Simulation summary

trigonal ZnFeBaF6 [P312] by rMS-RPBEl (remark: doubtful: the run may have ended in a false, metastable or unconverged electronic or spin state) -> computed E_g 0.00 eV
orthorhombic ZnPtCa2 [Amm2] by HSE06 -> electronic density of states near the Fermi level (within about 0.2 eV) 0.429 states/eV per atom, average band velocity magnitude at E_F 5.775 10⁵ m/s, modulus of rigidity (Hill average) 20.52 GPa, Young's modulus (Voigt–Reuss–Hill average) 53.35 GPa, Poisson's ratio (Hill) 0.300, speed of sound (longitudinal, polycrystalline) 3.566 km/s
tetragonal AlGa4N4As [I-4m2] by PBEsol -> lowest q = 0 optical phonon frequency ν_opt (minus sign if imaginary) 68.78 cm-1
orthorhombic SrClI [Pnma] by rVV10 (remark: without LO-TO splitting) -> maximum zone-center phonon frequency (no LO-TO splitting) 184 cm-1
chalcopyrite AgGaS2 [I-42d], -1.2% uniaxial strain along [110] by HSE06 -> a 5.734 angstrom, unit cell dimension c 10.55 angstrom, crystal density 4.626 g/cc, average nearest-neighbor distance ⟨d_NN⟩ 2.356 angstrom, distance from sulfur to the closest atom in its first coordination shell 2.288 angstrom, maximum first-shell bond length around sulfur 2.566 angstrom [measured: unstrained AgGaS2 (chalcopyrite, I-42d): a = 5.753, c = 10.28 Å, density 4.72 g/cm³ (X-ray)]
KAuC2 [P42/mmc], -2.4% biaxial strain in the (001) plane by r2SCAN -> strain energy 22.14 meV/atom, average in-plane stress (tensile positive) -6.295 GPa
hexagonal ordered Cs0.5Rb0.5LaO2 [P-6m2] by r2SCAN -> ΔE_f -2.87 eV per atom
rhombohedral CaSrNBr [R-3m], at the lattice parameters of SrCaNI by HSE06 -> computed smallest direct gap 2.873 eV
tetragonal ordered Sr0.5Ca0.5NiSi [P4mm] by PBEsol -> V/N 19.3 Å³ per atom
1T-PtS2 [P-3m1], +2.25% shear strain between [1-100] and [0001] by MACE-MPA-0+D3(BJ) (machine-learned potential) -> lowest q = 0 optical phonon frequency ν_opt (minus sign if imaginary) 275.9 cm-1
Ca4Pt [Pm-3m] by HISS -> V/N 37.4 Å³ per atom
tetragonal beryllium selenide [P4/nmm] by PBEsol+D3 -> V/N 17.6 Å³ per atom